Simulation summary

the gas-phase ion-pair formation e⁻ + GaH3(NMe3) → GaH2(NMe3)⁺ + H⁻ + e⁻ was studied in r²SCAN-D4//ωB97X-D3(BJ) (remark: not checked against measurements), where its thermochemical threshold E$_{th}$(0 K) equals 8.21 eV.